compound, system, functional, remark, C_Q (e²qQ/h) of ⁷¹Ga [MHz]
amorphous Ga2O3, "Ga atom (bonded to 4 O; 3.86 Å from the defect) at an O vacancy with one H 3.0 Å away (charge -1; as H on metal; the missing O was bonded to 3 Ga; the metals nearest to the vacant site are Ga at 1.5 Å, Ga at 1.8 Å, Ga at 2.3 Å, Ga at 3.2 Å and Ga at 3.5 Å)", HSE06 on r2SCAN geometries, such values missed their lab check; a learned potential made the glass; metals trap two of the electrons, 26.8